DFT results

crystal	space group	case	expt.	method	remark	result
NiSb₂	Pnnm	(101) facet	-	the study of adsorption in HSE06 (starting from r2SCAN's structures)	-	adsorption energy E_ads of H at the HSE06 level 0.35 eV; adsorption energy E_ads of Cl at the HSE06 level -0.15 eV; E_ads(H) − E_ads(Cl) (HSE06) 0.50 eV
Er₄In₃Zn	P4/mmm	-	-	r2SCAN+rVV10	-	cell volume per atom 24.0 Å³/atom
Bi₃O₇V	P1̄	point defect Agᵢ	-	the study of a defect in HSE06 (with r2SCAN's lattice and size correction)	-	donor ionisation energy EC − ED calculated with HSE06 0.94 eV; HSE06 defect acceptor level above the VBM 3.04 eV
AlO₈VW₂	P2/c	-	-	r2SCANh	-	calculated smallest valence-to-conduction band separation at the same k-point 1.64 eV; calculated E_gap with SO coupling 1.49 eV; density ρ 7.81 g cm⁻³; formation energy with respect to competing phases 53 meV per atom
rocksalt SZr	Fm3̄m	spin-unpolarized	-	DFT (r2SCAN)	-	density ρ 5.74 g cm⁻³; atomisation energy per atom 5.88 eV atom⁻¹; DOS at EF 0.658 per eV per atom
Ag₂In₂SSe₃	C2	point defect Pt_In	-	the study of a defect (r2SCAN+rVV10, against HSE06's band edges)	-	defect formation energy for a midgap Fermi level, minimized over the allowed atomic chemical potentials 2.17 eV
tetragonal OSZr	P4/nmm	-	-	hybrid DFT (HSE06)	-	total magnetic moment per atom 0.00 μB per atom
Cl₂O₈Pr₂Zr₃	Pbcn	(010) facet	-	DFT (r2SCAN)	-	γ_surf 0.62 J m⁻²
Al₃Ba₆CoO₁₅Sm₂	Cc	-	-	DFT (r2SCAN)	-	cell volume per atom 15.0 Å³/atom
Ni₈PSi₂	C2/m	(201) facet, spin-unpolarized	-	DFT (r2SCAN)	-	γ_surf 1.95 J m⁻²
Zr3NiB3	Cmcm	(011) surface, no spin	-	DFT (r2SCAN)	-	γ_surf 2.34 J m⁻²
AlC₂GaHf₄	P6̄m2	-	-	DFT (r2SCAN)	-	formation energy -0.81 eV atom⁻¹
Ga2Al4O9	C2/m	-	-	DFT-PBEsol	-	cell volume per atom 9.7 Å³/atom
YIr4B4	P42/nmc	-	-	DFT (r2SCAN)	-	density ρ 13.93 g cm⁻³; formation energy with respect to competing phases 71 meV per atom; atomisation energy per atom 6.93 eV atom⁻¹; DOS at EF 0.37 per eV per atom
As₃Ge₂Li	Cc	-	-	r2SCAN+rVV10	-	calculated energy band gap 0.41 eV
Mo₂O₈Zr	C2/m	-	Mo2O8Zr (phase not stated): density = 3.9 g/cm³	rev-vdW-DF2	-	density ρ 3.89 g cm⁻³; formation energy with respect to competing phases 14 meV per atom
Ta2V3Si3	Ibam	-	-	DFT (r2SCAN)	-	formation energy -0.61 eV atom⁻¹
CdCs₃Te₃	C2/m	-	-	DFT-PBEsol	-	bulk elastic modulus 14 GPa
CdGaSSb	Pca2₁	(010) facet, against: water	-	band alignment (HSE06, as a correction to r2SCAN+rVV10)	-	CBM energy above the H⁺/H₂ level at pH 7 (HSE06) 0.24 eV; band-edge overpotential for oxygen evolution χ(O₂) at pH 7 (HSE06) -0.06 eV; HSE06 limiting driving force for water splitting at pH 7 on the most stable surface -0.06 eV
BiLaTe	P4/nmm	-	-	DFT (r2SCAN)	-	bulk elastic modulus 54 GPa
CdCuGaS₃	C222₁	neutral point defect V_S, S-rich growth conditions	-	DFT (r2SCAN)	-	formation energy E_f 2.62 eV
NdRbSe₃Zn	Cmcm	-	-	hybrid DFT (HSE06)	4f levels left out	calculated smallest valence-to-conduction band separation at the same k-point 2.88 eV; calculated E_gap with SO coupling 2.79 eV
CaIn₅Ir	P4/mmm	-	-	DFT (r2SCAN)	-	total magnetic moment per atom 0.00 μB per atom
Nb2MoO6	P42/mnm	-	-	r2SCAN+rVV10	-	shear modulus G 97 GPa; modulus of elasticity in tension 255 GPa